InAgTlCl₆ (C2) / HSE06 / highest Ag on-site moment magnitude within atom-centered spheres: 0.41 μ_B / highest Cl on-site moment magnitude within atom-centered spheres: 0.13 μ_B
LuCuB$_{5}$O$_{10}$ (Ibam) / r2SCAN shifted to the HSE06 gap / direct-transition absorption onset at α = 1 × 10⁴ cm⁻¹: 5.58 eV / calculated onset–gap separation (E$_{onset}$ − E$_{gap}$): 1.17 eV / direct-transition absorption onset at α = 10 × 10⁴ cm⁻¹: 5.89 eV / direct absorption coefficient at 589 nm: 0.00 per μm / ideal solar conversion efficiency of a 0.5 micron thick PV cell without phonon-assisted absorption: 0.0 %
Mg4Au3Sn (R-3m) / r²SCAN / ε$_{1}$ at 633 nm: -30 / imaginary part of the relative permittivity at 633 nm: 12
C$_{4}$H$_{12}$N$_{2}$S$_{2}$Zn (C2/c) / r2SCAN+rVV10 / shear elastic modulus: 4.6 GPa / elastic modulus: 12.1 GPa / Poisson's ratio (μ): 0.33 / density: 1.77 g cm⁻³ / modulus of hydrostatic compression: 11.3 GPa / Ranganathan–Ostoja-Starzewski anisotropy index: 1.2
C$_{11}$H$_{9}$F$_{3}$RuS (P$\bar{1}$) / r2SCAN+SOC / valence-band spin splitting: 0.00 meV / α (VB spin splitting): 0.00 eV Å / spin splitting of the conduction band: 0.00 meV / spin-splitting coefficient α for conduction electrons: 0.00 eV Å
Sr$_{2}$YPaAs$_{4}$ (P2/m) / r2SCAN+rVV10 / m$_{e}$*: 0.45 m₀
In$_{2}$ZrF$_{11}$ (Ibam) / r²SCAN / nearest-neighbour spacing d(F–F): 2.04 angstrom / shortest In–F bond length: 2.08 angstrom / shortest Zr–F bond length: 2.10 angstrom
Fe$_{2}$GeO$_{5}$ (P$\bar{1}$) / r2SCAN+U / average Fe Bader charge: 1.97 e / average Ge Bader charge: 2.48 e / average O Bader charge: -1.28 e
La$_{2}$Pd$_{3}$PtAl$_{2}$ (P3m1) / r²SCAN / L*: 71 / colour parameter a*: 10 / yellowness (b*): 4 / colour coordinate C* (CIELAB): 10
AlOF (Pmmn) / r2SCAN+rVV10 / volume per atom: 9.7 Å³ per atom
LaRuZn2 (P21/m) / r²SCAN / interband imaginary permittivity ε″ at 0.5 eV: 81 / interband imaginary permittivity ε″ at 0.75 eV: 54 / interband imaginary permittivity ε″ at 1 eV: 36 / interband imaginary permittivity ε″ at 1.25 eV: 27 / interband imaginary permittivity ε″ at 1.5 eV: 25 / interband imaginary permittivity ε″ at 2 eV: 18
SmRuSi (P4/nmm) / r²SCAN / interband imaginary permittivity ε″ at 0.5 eV: 56 / interband imaginary permittivity ε″ at 0.75 eV: 25 / interband imaginary permittivity ε″ at 1 eV: 17 / interband imaginary permittivity ε″ at 1.25 eV: 19 / interband imaginary permittivity ε″ at 1.5 eV: 14 / interband imaginary permittivity ε″ at 2 eV: 13